Simulation summary

Crystal	Symmetry	Case	Method	Remark	Result
uncovered GaAs(110)	-	band of the rock of CH3 bonded to Si (mixed with the antisymmetric Si-C stretch of CH3 bonded to Si; the 3rd highest in wavenumber of 3 such; 3 modes per cell) at the reacting site after the step SiMe3(NMe2) → SiMe3* + NMe2*, 1.4 nm² cell	r²SCAN+rVV10	the product may have lower forms	intensity-weighted band center in the harmonic approximation 690 cm^-1; harmonic frequency ω of the deuterated analog (D for H) 540 cm^-1
amorphous In-Zn-O with In:Zn = 5:1	-	O atom (bonded to 3 In and 1 Zn; 3.84 Å from the defect) at interstitial H (charge -1; as a hydroxyl; nearest metals Zn at 2.2 Å, In at 2.3 Å, In at 2.6 Å, In at 2.8 Å and In at 3.4 Å)	HSE06 on r²SCAN geometries	such values missed their lab check; a learned potential made the glass; it may ionize in a larger cell; metals trap two of the electrons, and in HSE06 such forms are almost never as stable as charge +1	C_Q(¹⁷O) -2.95 MHz
2H-WSe2 (P63/mmc) with Ti on 12.5% of the W sites (2.0×10²¹ cm⁻³)	-	bulk layered crystal, periodic array of neutral dopants, at the undoped r2SCAN+rVV10 lattice, no spin-orbit coupling	TASK on r²SCAN+rVV10 geometries	not checked against measurements; its carriers are neither clearly free nor bound	shift of the lowest split CBM level upon doping 0.073 eV; fraction of conduction-band-edge spectral weight in the lowest of the split levels 66 %; change in energy on doping of the second-lowest level arising from the conduction band edge splitting 0.266 eV; spectral weight carried by the second-lowest level arising from the conduction-band-edge splitting 23 %
HI* → H* + I* on CH₂CHCHCH₂-precovered Mo(110) (1.8 CH₂CHCHCH₂/nm²)	-	1.12 nm² cell	RPBE//rev-vdW-DF2	not checked against measurements; the layer has a lower arrangement that the search missed	reaction energy at infinite separation of the adsorbed species -2.52 eV
freestanding ZrO₂ membrane with (211) faces and 5 cation layers, derived from the antipolar orthorhombic Pbca polymorph	-	indexed on a 10.1 × 5.3 × 5.1 Å cell, with 3 HF taken up on each face per 91 Å² cell	r²SCAN+rVV10	not checked against measurements	layer-resolved ECoN averaged over both slab faces, cation layer 1 from the surface 6.4; layer-resolved ECoN averaged over both slab faces, cation layer 2 from the surface 6.8; layer-resolved ECoN averaged over both slab faces, cation layer 3 from the surface 6.8
gas-phase oxidative addition Ru(C2H5)Cp(CO) + HF → RuH(C2H5)CpF(CO)	-	-	transition-state theory with Eckart tunneling on PW6B95-D3(BJ)//ωB97X-D3(BJ)	the same calculation in ωB97M-V missed its lab check on rates; part of the path wasn't followed, so the barrier may be higher; may be far slower at low pressure	log10 k at 100 °C (high-pressure limit, k in cm³ molecule⁻¹ s⁻¹) -25.6; log10 k at 200 °C (high-pressure limit, k in cm³ molecule⁻¹ s⁻¹) -22.9; log10 k at 300 °C (high-pressure limit, k in cm³ molecule⁻¹ s⁻¹) -21.1; log10 k at 400 °C (high-pressure limit, k in cm³ molecule⁻¹ s⁻¹) -19.9
amorphous In-Zn-O with In:Zn = 1:5	-	Zn atom (bonded to 4 O; 2.74 Å from the defect) at interstitial H (charge -1; as a hydroxyl; nearest metals Zn at 2.4 Å, Zn at 2.4 Å, In at 2.6 Å, Zn at 2.7 Å and In at 2.9 Å)	LAK on r²SCAN geometries	such values missed their lab check; a learned potential made the glass; it may ionize in a larger cell; metals trap two of the electrons, and in HSE06 such forms are almost never as stable as charge +1	nuclear quadrupole coupling constant C_Q of ⁶⁷Zn 18.7 MHz
SnS-type monolayer PbSnTe₂ with Sn and Te in the upper half and Pb and Te in the lower half	-	uniform polarization reversal at fixed lattice, at the transition state	r²SCAN+rVV10	not checked against measurements	shortest lead–tellurium distance for 5-coordinate lead 2.97 Å; max d(Pb-Te) for CN(Pb) = 5 3.29 Å; shortest tin–tellurium distance for 5-coordinate tin 2.92 Å; max d(Sn-Te) for CN(Sn) = 5 3.39 Å
clean iridium (111) surface	-	ordered monolayer of the amine C18H39N (R-NH2 → RNH2*, R = octadecyl), 5.24 molecules per nm², 1 per cell	optB88-vdW on rev-vdW-DF2 geometries	not checked against measurements; a thicker slab probably binds a little more strongly	monolayer formation energy per molecule from the uncoated substrate and the vapor (negative values favorable) -2.92 eV
Al(C₂H₅)(CH₃O) on the Al-terminated (110) surface of D0₂₃ ZrAl₃	-	-	rev-vdW-DF2	-	shortest Al–Zr bond length between adsorbate and surface 2.82 Å; shortest Al_ads–Al_surf distance 2.86 Å; shortest O–Al bond length between adsorbate and surface 1.88 Å; Al–C bond distance in the adsorbate 1.98 Å; carbon–carbon bond length in the adsorbate 1.54 Å; Al–O bond distance in the adsorbate 1.87 Å
threefold-coordinated As with a dangling bond (bonded to three Ga) near the HfO₂/GaAs(110) interface	-	1.2 Å into the GaAs from interface 2, the lower (110) face of GaAs against HfO2, total charge +1, reaction: As-H → bare As + H in a nearby bond	HSE06 + transition-state theory with a kT/h prefactor	one path at one site in one model; the bonds that change differ from those named; a carrier stays in the bands, so the reacting atoms have another charge; not checked against measurements	log10 of the zero-point-energy-corrected forward reaction frequency in Hz (s⁻¹) at 125 °C -4.0; log10 of the zero-point-energy-corrected forward reaction frequency in Hz (s⁻¹) at 400 °C 3.2; log10 k_r (s⁻¹, ZPE-corrected, T = 125 °C) -4.1; log10 k_r (s⁻¹, ZPE-corrected, T = 400 °C) 3.1
otherwise H-covered Si(111)	-	gain peak (mostly the Si-H stretch of SiH bonded to three Si) in the infrared difference spectrum (after less before, reacting groups only, field normal to the surface, 20 cm-1 line width) of the step SiH2Cl2(g) → SiHCl2* + H* (at two neighbouring top atoms (bare Si and bare Si)), 1.2 nm² cell	r²SCAN+rVV10	not checked against measurements; the product may have lower forms	ΔI_IR gained per cell (equal-height single line) 17 km/mol
reaction Cu(CH3N(CH3)CH2C(CH3)O)(dmap)* → Cu(dmap)* + CH3N(CH3)CH2C(CH3)O* on Al/Cu-terminated η2-CuAl(001) (axes b < c < a)	-	dmap: 1-dimethylamino-2-propoxide	harmonic transition-state theory on r²SCAN+rVV10//rev-vdW-DF2	the same calculation in rev-vdW-DF2 missed its lab check on barriers; the saddle has no imaginary mode on a rigid slab	base-10 logarithm of the forward reaction rate constant in s⁻¹ at 200 °C 3.5; base-10 logarithm of the forward reaction rate constant in s⁻¹ at 300 °C 5.1; base-10 logarithm of the forward reaction rate constant in s⁻¹ at 400 °C 6.3; log10 of the site-normalized backward rate constant in s⁻¹ at unit coverages, 300 °C -4.0
MgO	-	Ga–vacancy complex (Ga_Mg–v_Mg), charge 0, spin 1/2, about Cs symmetry, nucleus: O with 5 Mg at 2.13 to 2.23 Å, with the most spin	PBEsol on HSE06 geometries	HSE06, which gave the structure, may spread the hole too far	a_iso(¹⁷O) -22.3 MHz; axial component of the ¹⁷O hyperfine tensor, (A∥ − A_iso)/2 -67.7 MHz; ¹⁷O quadrupole coupling constant -7.86 MHz; N↑ − N↓ in the atom's Voronoi cell 0.464 electrons
reaction Al(CH₃)₂* + NiCl₂* → Al(CH₃)₂Cl* + NiCl* on the Al-terminated Ni₂Al₃(101̄1) surface	-	-	optB88-vdW//rev-vdW-DF2	the same calculation in rev-vdW-DF2 missed its lab check; the saddle is only one stage's, and another may be higher; DFT didn't follow the whole path	ΔE‡ from the separately adsorbed reactants 0.08 eV
amorphous In-Ga-O with In:Ga = 1:1	-	In atom (bonded to 6 O; 3.16 Å from the defect) at an O vacancy (charge +2; the missing O was bonded to 2 In and 1 Ga; nearest metals In at 1.9 Å, In at 2.3 Å, Ga at 2.6 Å, Ga at 3.1 Å and In at 3.2 Å)	HSE06 on r²SCAN geometries	such values missed their lab check, which had only other elements; a learned potential made the glass	¹¹⁵In nuclear quadrupole coupling constant (C_Q) 244 MHz
(101̄0) surface of AlN with one NH₂ group bound to each outermost aluminum atom and one hydrogen atom to each outermost nitrogen atom	-	Al atom (in CH6AlN2; bonded to N and C, and to 2 N of the surface) of the adsorbed product of the step N-AlMe2* + N2H4 → N-AlMe(NHNH2)* + CH4 (earlier: AlMe3 monomer binds at N-H and loses Me as CH4), coverage 1.08 per nm²	r²SCAN on r²SCAN+rVV10 geometries	the product may have lower forms	net Bader charge of the aluminum atom in the ground state 2.38 e; final-state Bader charge of Al, including the core-hole charge 2.60 e; Bader electrons gained by the adsorbate upon core-hole creation (overestimates the charge transfer) 0.38
SiH3CH3 adsorbed on Ni-terminated δ-Ni2Si(100) (axes b < a < c) precovered with 2.9 CH2CHCH2 per nm²	-	1.05 nm² cell	optB88-vdW//rev-vdW-DF2	the same calculation in rev-vdW-DF2 missed its lab check on clean surfaces; the layer rearranges into a higher form than its reference, and a lower one may exist; it may split as it lands	ΔE_ads relative to the clean surface (positive = weaker adsorption) 0.45 eV
amorphous InGaZnO_x (In/Ga/Zn molar ratio 1/4/1)	-	O atom (bonded to 3 Ga; 3.27 Å from the defect) at an O vacancy holding one H (charge +1; as H on metal; the missing O was bonded to 1 In, 1 Ga and 1 Zn; nearest metals Ga at 2.1 Å, Zn at 2.1 Å, In at 2.7 Å, Ga at 2.7 Å and Zn at 3.1 Å)	r2SCAN meta-GGA	such values missed their lab check; a learned potential made the glass	C_Q(¹⁷O) 3.50 MHz; asymmetry parameter of the nuclear quadrupole interaction 0.82
bare Ta(110) surface	-	surface Ta atom (bonded to 10 Ta, and to C of the adsorbate; level with the adsorbate-free surface's top heavy atom) beside reacted Pt(MeCp)Me3 (split into C8H13Pt (on Ta) and CH3 (on Ta)), coverage 0.81 per nm²	PBEsol ΔSCF on r²SCAN+rVV10 geometries	its lab check passed, but had no case like this; other products may be lower	E_B(Ta 4f7/2) (E_F = 0, calibrated to one experimental line) 21.86 eV; XPS chemical shift of Ta 4f7/2 from the substrate component 0.29 eV
amorphous In-Zn-O with In:Zn = 1:2	-	O atom (bonded to 2 In and 2 Zn; 2.79 Å from the defect) at an O vacancy with one H 2.6 Å away (charge -1; as H on metal; the missing O was bonded to 2 In and 1 Zn; the metals nearest to the vacant site are Zn at 1.7 Å, In at 1.7 Å, In at 1.9 Å, In at 3.2 Å and Zn at 3.7 Å)	r2SCAN meta-GGA	such values missed their lab check; a learned potential made the glass; metals trap two of the electrons, and in HSE06 such forms are almost never as stable as charge +1; the sign means little, as η is near 1	C_Q(¹⁷O) 2.43 MHz; asymmetry parameter of the nuclear quadrupole interaction 0.94
(0001) surface of β-Si₃N₄ bearing 6.0 NH₂ and 6.0 NH per square nanometer	-	band of the O-C stretch of CH3 bonded to O (2 modes per cell) at the reacting site after the step N-H* + Si(nPr)(OMe)3 → N-Si(nPr)(OMe)2* + MeOH, 1.5 nm² cell	r²SCAN+rVV10	such values missed their lab check in r2SCAN+rVV10; the product may have lower forms	lower end of the band's harmonic frequency range 1089 cm^-1; upper end of the band's harmonic frequency range 1096 cm^-1
ordered Hf₀.₅Zr₀.₅O₂	Pc	Ta–Y complex (Ta_Hf–Y_Hf), polar orthorhombic phase, Hf and Zr in alternate (001) planes, charge +1, spin 1/2, about C1 symmetry, nucleus: Ta with 7 O at 1.93 to 2.20 Å, part of the defect, 4.32 Å from the atom with the most spin	PBEsol on HSE06 geometries	a lower, rearranged state exists	N↑ − N↓ in the atom's Voronoi cell 0.000 electrons
amorphous In-Ga-O with In:Ga = 1:2	-	O atom (bonded to 2 In and 2 Ga; 2.78 Å from the defect) at interstitial H (charge -1; as H on metal; nearest metals Ga at 1.8 Å, In at 2.0 Å, In at 2.7 Å, Ga at 3.2 Å and In at 3.4 Å)	r2SCAN meta-GGA	such values missed their lab check; a learned potential made the glass; usually not the lowest form at this charge	C_Q(¹⁷O) -1.92 MHz; asymmetry parameter of the nuclear quadrupole interaction 0.74